Computed values

The (11-20) facet of α-manganese telluride (P63/mmc) (8.4 Å thick film) was studied in GGA-PBE (remark: not the ground state), where its density of states within about 0.4 eV of the Fermi level equals 0.770 states/eV per atom, its spin polarisation near the Fermi level equals 5.63 % and its largest spin moment on one atom equals 3.929 μB.

The (10-10) surface of WP (P63mc) (10.4 Å film) was studied in GGA-PBEsol, where its density of states within about 0.4 eV of the Fermi level equals 0.522 states/eV per atom.

Within GGA-PBE, monoclinic Pt3NiGeSi3 (Pm) is found to have a density of states within about 0.4 eV of the Fermi level of 0.297 states/eV per atom.

Within GGA-PBE, a neutral Ga vacancy (next to 6 Ga, 4 Hf and 2 Ti) in HfTiGa4 (I-4m2) (24-atom cell) is found to have a density of states within about 0.4 eV of the Fermi level of 0.444 states/eV per atom.

tetragonal NbTaMo2 (I4/mmm) (with -3% equibiaxial strain applied parallel to (001)) was studied in LDA, where its density of states within about 0.4 eV of the Fermi level equals 0.622 states/eV per atom.

A neutral Si vacancy (next to 5 Si and 5 W) in W2GeSi3 (Amm2) (36-atom cell) was studied in LAK, where its density of states within about 0.4 eV of the Fermi level equals 0.279 states/eV per atom.

Ca4Si6BC (R3) was studied in r²SCAN, where its density of states within about 0.4 eV of the Fermi level equals 0.214 states/eV per atom.

Within r²SCAN, trigonal Zr2S3Se (P3m1) is found to have a density of states within about 0.4 eV of the Fermi level of 0.160 states/eV per atom.

Zn substituting for Cu (site 1 of 2) in 4H-Cu (P63/mmc) (25% Zn) was studied in AM05, where its density of states within about 0.4 eV of the Fermi level equals 0.279 states/eV per atom.

Within LDA, NaPb3 (Pm-3m) is found to have a density of states within about 0.4 eV of the Fermi level of 0.417 states/eV per atom.

An yttrium dopant on a strontium site in tetragonal SrAl4 (I4/mmm) (1 in every 5 substituted) was studied in GGA-PBEsol, where its density of states within about 0.4 eV of the Fermi level equals 0.346 states/eV per atom.

Within r²SCAN, tetragonal Mn2GaAlSn2 (P4mm) is found to have a density of states within about 0.4 eV of the Fermi level of 0.454 states/eV per atom, a spin polarisation near the Fermi level of -32.15 % and a largest spin moment on one atom of 3.472 μB.